PbSrHfSnO6 (P4/mmm)
functional: SevenNet-0 (machine-learned potential)
softest optical mode frequency at q = 0 (negative if unstable): -91.45 cm^-1

strontium gold arsenide (SrAuAs) (#194), biaxially strained by -1.5% in the (10-10) plane
functional: vdW-DF-C09
softest optical mode frequency at q = 0 (negative if unstable): 36.40 cm^-1

In2AlAsSb2 (#156), biaxially strained by +2% in the (0001) plane
functional: DFT (r2SCAN)
softest optical mode frequency at q = 0 (negative if unstable): 38.07 cm^-1

Fe3AuZn2 (P-3m1)
functional: SevenNet-l3i5 (machine-learned potential)
softest optical mode frequency at q = 0 (negative if unstable): 66.91 cm^-1

strontium hafnium gold antimonide (SrHfAu8Sb4) (#12)
functional: PET-OMAD-S (machine-learned potential)
softest optical mode frequency at q = 0 (negative if unstable): 25.56 cm^-1

PF5 (#87)
functional: PBE+D3(BJ)
softest optical mode frequency at q = 0 (negative if unstable): -410.1 cm^-1
relative permittivity ε_r (electronic contribution, averaged over directions): 1.909
long-wavelength index of refraction (isotropic average): 1.381
Δn (n_e − n_o): 0.089

tantalum niobium phosphide (Ta2NbP3) (#26)
functional: MACE-MPA-0 (machine-learned potential)
softest optical mode frequency at q = 0 (negative if unstable): 34.16 cm^-1

sodium copper aluminum sulfide (NaCuAlS3) (#44)
functional: MACE-MPA-0 (machine-learned potential)
softest optical mode frequency at q = 0 (negative if unstable): -244.7 cm^-1

BaGeF6 (R-3m), +0.8% biaxial strain in the (0001) plane
functional: WC
softest optical mode frequency at q = 0 (negative if unstable): -48.05 cm^-1

strontium zirconium tin oxide (Sr2ZrSnO6) (#127)
functional: SevenNet-l3i5 (machine-learned potential)
softest optical mode frequency at q = 0 (negative if unstable): -86.24 cm^-1

La2Ti2O7 (Cmc21), -1.5% biaxial strain in the (010) plane, other dimensions held
functional: DFT (PBEsol)
softest optical mode frequency at q = 0 (negative if unstable): 47.74 cm^-1

Si3C5 (#215), (001)-plane biaxial strain: -2.25%, cell clamped out of plane
functional: Tersoff (force field)
softest optical mode frequency at q = 0 (negative if unstable): 741.9 cm^-1

InGa3Se3S (#156), at 3 GPa
functional: PET-OMat-S+D3(BJ) (machine-learned potential)
softest optical mode frequency at q = 0 (negative if unstable): 31.24 cm^-1

wurtzite CdTe (P63mc)
functional: Stillinger-Weber (force field)
softest optical mode frequency at q = 0 (negative if unstable): 53.39 cm^-1

HfNb intermetallic (#8)
functional: PET-MAD-S 1.6 (machine-learned potential)
softest optical mode frequency at q = 0 (negative if unstable): 45.08 cm^-1

ErNi4Ag intermetallic (#216)
functional: MACE-MPA-0 (machine-learned potential)
softest optical mode frequency at q = 0 (negative if unstable): 116.9 cm^-1

Ge2ZrSnO6 (#225)
functional: DFT (PBEsol)
softest optical mode frequency at q = 0 (negative if unstable): -262.5 cm^-1
relative permittivity ε_r (electronic contribution, averaged over directions): 7.980
long-wavelength index of refraction (isotropic average): 2.825
Δn (n_e − n_o): 0.000

ordered ZnS0.6Te0.4 (#160)
functional: DFT (LDA)
softest optical mode frequency at q = 0 (negative if unstable): 33.79 cm^-1

BiTeCl (P63mc), +1.6% biaxial strain in the (0001) plane
functional: PBE+D3(BJ)
softest optical mode frequency at q = 0 (negative if unstable): 19.95 cm^-1

Si2CGe (#122)
functional: DFT (r2SCAN)
softest optical mode frequency at q = 0 (negative if unstable): 163.6 cm^-1

YAlO3 (I4/mcm)
functional: SevenNet-l3i5 (machine-learned potential)
softest optical mode frequency at q = 0 (negative if unstable): -171.2 cm^-1

CoAgAl2 intermetallic (#123), +1% [001] uniaxial strain
functional: DFT (r2SCAN)
softest optical mode frequency at q = 0 (negative if unstable): 88.73 cm^-1

B1 LaAs, biaxially strained by -2.4% in the (001) plane
functional: PBE+D3(BJ)
softest optical mode frequency at q = 0 (negative if unstable): 120.4 cm^-1

Ba3LaBi2 (Immm)
functional: DFT (PBE)
softest optical mode frequency at q = 0 (negative if unstable): 38.83 cm^-1

In2GaAl3N6 (Cm)
functional: PET-OMat-S (machine-learned potential)
softest optical mode frequency at q = 0 (negative if unstable): 95.40 cm^-1

titanium oxide (TiO2) (#62), sheared by +2.25% between the [100] and [001] axes
functional: GFN1-xTB (tight binding)
remark: doubtful: it relaxed to a cell whose proportions differ from the given one's by over 8%
softest optical mode frequency at q = 0 (negative if unstable): 17.30 cm^-1

BaAg2Se2 (I4/mmm)
functional: SevenNet-0 (machine-learned potential)
softest optical mode frequency at q = 0 (negative if unstable): 41.63 cm^-1

NaAsSeTe (#160)
functional: PET-MAD-S 1.6 (machine-learned potential)
softest optical mode frequency at q = 0 (negative if unstable): 33.18 cm^-1

aluminum tungsten nitride (AlWN2) (#187)
functional: PET-OMAD-S (machine-learned potential)
softest optical mode frequency at q = 0 (negative if unstable): -131.4 cm^-1

tantalum vanadium sulfide (TaVS5) (#107)
functional: PET-MAD-S 1.6 (machine-learned potential)
softest optical mode frequency at q = 0 (negative if unstable): -89.77 cm^-1

ordered Sc0.25In0.75N (#221)
functional: MACE-MPA-0+D3(BJ) (machine-learned potential)
softest optical mode frequency at q = 0 (negative if unstable): 114.7 cm^-1

Sn3Ge4Si5 (#156)
functional: PET-OMAD-S (machine-learned potential)
softest optical mode frequency at q = 0 (negative if unstable): 25.62 cm^-1